SevenNet-l3i5 (machine-learned potential) run on GeSi5 in R3, neutral Si vacancy defect (Vac_Si) (site 5 of 6), 48-atom cell, Si-rich finished: defect formation energy = 2.2 eV
r2SCAN run on MnCu2Ga in P4/mmm finished: DOS within ~0.4 eV of E_F = 0.363 states/eV per atom, highest spin magnetic moment among all atomic sites = 3.632 Bohr magnetons
rVV10 run on TaMoS3Se in Pmc2_1, free-standing 2D crystal, 2 layers finished: cleaving energy = 0.5 J/m2
BEEF-vdW run on AlBiSe, Te substituting for Bi in a sheet, 1 in 12 finished: vacuum work function = 3.7 eV
PBEsol run on MgLa2Y in C2/m, (1 0 0) slab, 7.8 Å film finished: vacuum work function = 3.2 eV
LDA run on AgAlSe2 in P4_2/m, (1 0 1) slab, 17.2 Å film (remark: doubtful: it includes the strain energy of another functional's geometry) finished: E_surf = 0.4 J/m2
r2SCAN+SOC run on In4Ga3AlSe8 in P-42m, neutral antisite Al on the In sublattice (Al_In), 32-atom cell, from the pure elements (remark: doubtful: it includes the strain energy of another functional's geometry) finished: defect formation energy = 0.7 eV
HISS run on ScZr9In2 in P4/mmm, neutral Zr vacancy defect (Vac_Zr) (site 3 of 4), 24-atom cell finished: DOS within ~0.4 eV of E_F = 0.790 states/eV per atom
HSEsol run on BaAgGa3 in I4mm, (1 0 0) slab, 9.0 Å film (remark: doubtful) finished: DOS within ~0.2 eV of E_F = 0.523 states/eV per atom
r2SCAN run on LiYCu2P2 in P-3m1, (10-10) slab, 6.8 Å film finished: DOS within ~0.2 eV of E_F = 0.109 states/eV per atom
SevenNet-0 (machine-learned potential) run on Hf6C3N2O in C2/m finished: G_VRH = 106.9 GPa, Hill-averaged Young's modulus = 276.7 GPa, ν_VRH = 0.294, longitudinal sound velocity v_l (polycrystalline) = 5.289 km s⁻¹, S-wave velocity of the polycrystalline material = 2.858 km s⁻¹, θ_D from elastic constants = 412.9 K
PBEsol run on BaScCuSe3 in P2_1/m finished: bulk modulus = 52 GPa
r2SCAN+D3(BJ)-ATM run on Y2CuAl3 in P3m1, (11-20) surface, 8.9 Å film finished: DOS within ~0.2 eV of E_F = 0.663 states/eV per atom
SevenNet-0 (machine-learned potential) run on RhPt3Zn4 in P4/mmm finished: bulk modulus = 163 GPa
r2SCAN run on Ag4SiSe4 in Cm, (010) surface, 17.6 Å film finished: electron affinity χ = 5.3 eV
HSE06 run on Ti2Rh in Cmcm, (0 0 1) slab, 10.9 Å film finished: vacuum work function = 4.4 eV
HSE06 run on Sc3ZnAl3Si2 in P-62m, (10-10) surface, 17.4 Å film finished: vacuum work function = 3.3 eV
HSE06 run on Li3LaAs2, (10-10) film, about 11 Å thick, with Na for the outermost Li finished: electron affinity χ = 2.6 eV
r2SCAN+rVV10 run on CaRh2Ge2 in I4/mmm, (1 0 0) slab, 8.2 Å film finished: E_surf = 1.8 J/m2
PBEsol run on Ti2TaSn in P4/mmm, (1 1 0) slab, 4.8 Å film finished: E_surf = 1.8 J/m2
r2SCAN run on La2Pd2PAsO2 in P4mm, Si substituting for As, 1 in 4 finished: ΔE_sub = 0.2 eV
r2SCAN run on Mg2Pd4In3 in P-3m1, (11-20) slab, 4.5 Å film finished: average distance from each atom to its closest neighbor = 2.709 Å, geometric slab thickness excluding atomic radii = 2.813 Å, minimum distance between any two atoms = 2.671 Å
PBEsol run on 6H-BaRuO3 in P6_3/mmc, substitutional Ca impurity at the Ba site (Ca_Ba) (site 2 of 2), 1 in 6 finished: DOS within ~0.4 eV of E_F = 0.672 states/eV per atom
PBEsol run on CoAgAl2 in I-4m2, (100) surface, 7.3 Å film finished: DOS within ~0.2 eV of E_F = 0.624 states/eV per atom